Simulation summary

According to HISS, V_O with 2 added F near the a-SiO2/a-InGaZnO4 interface (1.2 Å into the a-InGaZnO4 from interface 2) (remark: one site in one model; includes a wider rearrangement of the stack; a lower structure may be missing; not checked against measurements) has a binding energy of 2 F relative to free atoms (positive = bound), with the Fermi level at the valence band maximum of amorphous InGaZnO4 of 3.70 eV and a −ΔE for the capture of 2 free F atoms, E_F at midgap of a-InGaZnO4 of 7.25 eV.
According to HISS, V_O with 2 added F near the a-HfO2/a-In2O3 interface (1.0 Å into the a-HfO2 from interface 1) (remark: one site in one model; not checked against measurements) has an E_b relative to 2 free F atoms (positive if bound), at fixed charge q = 0 of 11.21 eV.
At the r²SCAN level, V_O with 2 added F near the a-HfO2/a-InGaZn4O7 interface (0.2 Å into the a-HfO2 from interface 1) (remark: one site in one model; the defect moves or rebonds away from this site; a lower structure may be missing; not checked against measurements) shows a binding energy of 2 F relative to free atoms (positive = bound), with the Fermi level at the valence band maximum of amorphous InGaZn4O7 of 4.69 eV, a −ΔE for the capture of 2 free F atoms, E_F at midgap of a-InGaZn4O7 of 6.02 eV and a passivation energy gain relative to 2 free F atoms (positive = bound), for the Fermi level at E_C in a-InGaZn4O7 of 7.34 eV.
At the HISS level, V_O with 2 added F near the a-Al2O3/a-InGaZn4O7 interface (0.7 Å into the a-Al2O3 from interface 1) (remark: one site in one model; includes a wider rearrangement of the stack; not checked against measurements) shows an E_b relative to 2 free F atoms (positive if bound), at fixed charge q = 0 of 10.81 eV.
According to HISS, an O vacancy with added 2 F near the interface of amorphous HfO2 on amorphous InGaZnO4 (0.8 Å into the amorphous InGaZnO4 from interface 1) (remark: one site in one model; a nearby site is lower; a lower state of another sort isn't counted; includes a wider rearrangement of the stack; a lower structure may be missing; not checked against measurements) has a binding energy of 2 F relative to free atoms (positive = bound), with the Fermi level at the valence band maximum of amorphous InGaZnO4 of 2.31 eV, a −ΔE for the capture of 2 free F atoms, E_F at midgap of a-InGaZnO4 of 5.86 eV and a passivation energy gain relative to 2 free F atoms (positive = bound), for the Fermi level at E_C in a-InGaZnO4 of 9.41 eV.
According to r²SCAN, an O vacancy with added 2 F near the interface of amorphous Al2O3 on amorphous InGaZnO4 (2.4 Å into the amorphous InGaZnO4 from interface 1) (remark: one site in one model; not checked against measurements) has an E_b relative to 2 free F atoms (positive if bound), at fixed charge q = 0 of 10.35 eV.